Calculated properties

Crystal, Case, Method, Remark, Result
Cu self-diffusion along the Σ11 (113)[1-10] symmetric tilt grain boundary in fcc Cu, -, PBEsol, the same calculation in r2SCAN missed its lab check, "activation energy for Cu vacancy migration along [1-10] 0.27 eV; activation energy for Cu vacancy migration along [33-2] 0.74 eV; Em(Cu_i) along [1-10], self-interstitial 0.56 eV; Em(Cu_i) along [33-2], self-interstitial 0.56 eV"
Cu self-diffusion along the coincidence interface of Cu(111) with N-terminated wurtzite AlN(000-1), "matched at 13:9 surface cells, rotated by 13.9°, AlN strained by -2.2% and -2.2%", RPBE, the same calculation in r2SCAN missed its lab check; an idealized interface, "activation energy for Cu vacancy migration along [-101] 1.29 eV; activation energy for Cu vacancy migration along [1-21] 1.29 eV; Em(Cu_i) along [-101], self-interstitial 0.38 eV; Em(Cu_i) along [1-21], self-interstitial 0.38 eV"
Cu self-diffusion along the coincidence interface of Cu(111) with Ti(0001), "matched at 4:3 surface cells, rotated by 30°, Ti strained by -0.6% and -0.6%", r2SCAN, "this method missed its lab check; an idealized interface; metastable, as the host can rebuild around the defect", activation energy for Cu vacancy migration along [-101] 0.23 eV; activation energy for Cu vacancy migration along [1-21] 0.23 eV